Ca2MgRh3 [P63/mmc, hexagonal] by DFT-r2SCAN -> heat of formation -0.43 eV per atom
Nb2Mn3Ge [P63/mmc] by DFT-HSE06 (remark: doubtful) -> heat of formation 0.04 eV per atom